Crystal & Case & Method & Remark & Result \\
\hline
bare W(110) & WF6 adsorbed on a full inhibitor layer of aniline (bound by aniline → C6H6N* + ½ H2; 2.7 per nm²), less one molecule per cell,, 1.48 nm² cell, gas at 10 Pa & transition-state theory on r2SCAN+rVV10 & not checked against measurements; with estimated vibrations & log10 of the fractional coverage of physisorbed or chemisorbed intact molecules in equilibrium with the gas at 400 °C, not counting reactions 0.0 \\
amorphous HfO2 surface with 6.7 OH groups per nm² after bis(tert-butylimido)bis(dimethylamido)molybdenum reacts with O-H* to form O-Mo(NtBu)2(NMe2)* and release dimethylamine & H2 adsorbed, 2.39 nm² surface unit cell, gas-phase pressure of 10 Pa & transition-state theory on ωB97M-V//r2SCAN+rVV10 & not checked against measurements; one patch of a glass that a learned potential made; the reference surface relaxed to a lower form & log10 of the fractional coverage of physisorbed or chemisorbed intact molecules in equilibrium with the gas at 250 °C, not counting reactions -7.5 \\
clean (100) surface of TiN & bis(ethylcyclopentadienyl)ruthenium adsorbed on a full inhibitor layer of p-toluidine (bound by toluidine → C7H8N* + ½ H2; 5.6 per nm²), less one molecule per cell,, 1.78 nm² surface unit cell, gas-phase pressure of 10 Pa & transition-state theory on optB88-vdW//r2SCAN+rVV10 & not checked against measurements; with estimated vibrations & log10 of the fractional coverage of physisorbed or chemisorbed intact molecules in equilibrium with the gas at 250 °C, not counting reactions -6.1 \\
bare Ru(0001) & (cyclopentadienyl)tris(dimethylamido)hafnium adsorbed on a full inhibitor layer of (dimethylamino)dimethyl(octyl)silane (bound by SiMe2(nOct)(NMe2) → SiC12H28N* + ½ H2; 1.9 per nm²), less one molecule per cell,, 1.57 nm² cell, gas at 10 Pa & transition-state theory on r2SCAN+rVV10 & not checked against measurements; a better pose may have been missed; the inhibitors move aside, over an unknown barrier; the reference layer relaxed to a lower form; with estimated vibrations & log10 of the fractional coverage of physisorbed or chemisorbed intact molecules in equilibrium with the gas at 250 °C, not counting reactions -2.2 \\
bare Cu(111) & bis(2,4-dimethylpentadienyl)ruthenium adsorbed on a full inhibitor layer of butanethiol (bound by BuSH → C4H9S* + ½ H2; 6.1 per nm²), less one molecule per cell,, 1.48 nm² cell, gas at 10 Pa & transition-state theory on optB88-vdW//r2SCAN+rVV10 & not checked against measurements; with estimated vibrations & log10 of the fractional coverage of physisorbed or chemisorbed intact molecules in equilibrium with the gas at 250 °C, not counting reactions -8.0 \\
a-SiO2 (4.1 OH/nm²) & (1,3-cyclohexadiene)(methylcyclopentadienyl)iridium adsorbed on a full inhibitor layer of (dimethylamino)trimethylsilane (bound by SiMe3(NMe2) + H* → SiC3H9* + C2H7N; 2.8 per nm²), less one molecule per cell,, 1.45 nm² surface unit cell, gas-phase pressure of 10 Pa & transition-state theory on rev-vdW-DF2//r2SCAN+rVV10 & not checked against measurements; one patch of a glass that a learned potential made; the slab has a lower form; with estimated vibrations & log10 of the fractional coverage of physisorbed or chemisorbed intact molecules in equilibrium with the gas at 250 °C, not counting reactions -9.2 \\